crystal & symmetry & system & method & remark & result \\
\hline
zinc-blende Si$_{0.5}$Ge$_{0.5}$ & No. 216 & vacant Ge site, an ordered alloy, net spin 0 μB at charge 0 and 1 μB at charge -1 & HISS & the same atoms are lower as another defect; a lower electronic state was found; the spin is unsure; such values missed their lab check & PL band width W(0 K) for electron capture by the 0 state 0.13 eV; FWHM at 0 K of the luminescence from hole capture by a centre of charge -1 0.09 eV \\
monoclinic HfO$_2$ & No. 14 & Hf interstitial, net spin 0 μB at charge 0 and 1 μB at charge -1 & HSE06 & the host also self-traps holes; such values missed their lab check & FWHM at 0 K of the luminescence from hole capture by a centre of charge -1 0.39 eV \\
diamond-cubic Ge & Fd-3m & Nb on Ge's site, net spin 1 μB at charge 0 and 2 μB at charge -1 & HSE06 & such values missed their lab check & PL band width W(0 K) for electron capture by the 0 state 0.05 eV; FWHM at 0 K of the luminescence from hole capture by a centre of charge -1 0.05 eV \\
α-GaN & - & As dopant on a N site, net spin 1 μB at charge +1 and 0 μB at charge 0 & DD-r²SCAN & such values missed their lab check & PL band width W(0 K) for electron capture by the +1 state 0.40 eV \\